Hf2NbTiO8 (P-42m), -1.5% biaxial strain in the (001) plane by PBEsol -> a-axis length 4.958 Å
SnGeC14 (P-4m2), -0.5% biaxial strain in the (001) plane by PBE -> a-axis length 5.549 Å, cell parameter along the c axis 3.957 Å, crystallographic density Dx 4.899 g/cm^3, average nearest-neighbor distance 1.669 Å, shortest Sn nearest-neighbour distance 1.943 Å, longest Sn–neighbour distance in the first coordination sphere 1.943 Å
GeSiCSn (P3m1) by PBEsol -> a-axis length 3.716 Å, cell parameter along the c axis 12.31 Å, crystallographic density Dx 5.221 g/cm^3, average nearest-neighbor distance 2.178 Å
GaAlAsBi (Pmm2), +2% uniaxial strain along [001] by PBE -> a-axis length 4.268 Å, cell parameter along the b axis 4.281 Å, cell parameter along the c axis 6.230 Å, crystallographic density Dx 5.553 g/cm^3, average nearest-neighbor distance 2.599 Å, shortest As nearest-neighbour distance 2.546 Å
ZrNbRu2Si2 (Pm), +1% uniaxial strain along [100] by PBE -> a-axis length 6.671 Å, cell parameter along the b axis 3.716 Å, cell parameter along the c axis 11.25 Å, crystallographic density Dx 7.906 g/cm^3, average nearest-neighbor distance 2.551 Å, shortest Nb nearest-neighbour distance 2.659 Å
fcc Co by PBEsol -> a-axis length 3.462 Å, crystallographic density Dx 9.433 g/cm^3, average nearest-neighbor distance 2.448 Å [measured: a = 3.545 Å (α, fcc, above 422 C), density 8.7 g/cm³ (β, fcc (A1), 291 K)]
MoSTe (R3m), -0.8% biaxial strain in the (0001) plane by r2SCAN+D3(BJ) -> a-axis length 3.325 Å, cell parameter along the c axis 19.75 Å, crystallographic density Dx 6.737 g/cm^3, average nearest-neighbor distance 2.513 Å, shortest Mo nearest-neighbour distance 2.418 Å, longest Mo–neighbour distance in the first coordination sphere 2.704 Å
Sn3GeO8 (Immm) by PBE -> a-axis length 6.320 Å, cell parameter along the b axis 6.715 Å, cell parameter along the c axis 6.732 Å, crystallographic density Dx 6.472 g/cm^3, average nearest-neighbor distance 1.992 Å
Na2Mn3VO8 (R-3m) by PBEsol -> a-axis length 5.942 Å, cell parameter along the c axis 14.69 Å, crystallographic density Dx 4.322 g/cm^3, average nearest-neighbor distance 1.970 Å
InGaNAs (P3m1), +3% uniaxial strain along [0001] by PBEsol -> a-axis length 3.722 Å, cell parameter along the c axis 6.373 Å, crystallographic density Dx 5.938 g/cm^3, average nearest-neighbor distance 2.142 Å, shortest As nearest-neighbour distance 2.395 Å, longest As–neighbour distance in the first coordination sphere 2.702 Å
Hf2Ti2C3N (R3m) by PBE -> a-axis length 3.176 Å, cell parameter along the c axis 30.88 Å, crystallographic density Dx 9.282 g/cm^3, average nearest-neighbor distance 2.215 Å, shortest Ti nearest-neighbour distance 2.155 Å, longest Ti–neighbour distance in the first coordination sphere 2.252 Å
In5Al3P7As (Cm), +3% biaxial strain in the (001) plane by PBEsol -> a-axis length 8.363 Å, cell parameter along the b axis 8.376 Å, cell parameter along the c axis 11.86 Å, crystallographic density Dx 4.046 g/cm^3, average nearest-neighbor distance 2.475 Å, shortest In nearest-neighbour distance 2.550 Å